DFT results

We ran LAK on Fe<sub>6</sub>PbSi in R-3m (remark: doubtful) and found that its volume is 14.2 Å³ per atom.